Calculated properties

Os(0001) at +1% strain, 25 °C, 10 Pa by VASP (RPBE) → lowest exchange energy Eex with the second layer 0.00 eV, activation energy of the reaction between O and H atoms 1.51 eV, activation energy for OH + H 0.98 eV, log10 of the time to clean the surface in seconds 11.4